Computed values

Task: estimate the PBEsol on rescaled r2SCAN geometries result for a free-standing 0.68 nm thick (110) film of Ir [Fm-3m] (5 atomic layers, with 9.5 N atoms/nm² adsorbed in an ordered layer on the top face, 300 K, current along [1-10]) (remark: not checked against measurements; for the clean film: functionals differ widely on its moments).
Answer: ballistic conductance relative to the clean film along the same crystal direction 0.732